Computed values

Within PET-OMat-S (machine-learned potential), Ta2WSi2C5 [P3m1] is found to have a formation energy of 0.12 eV/atom.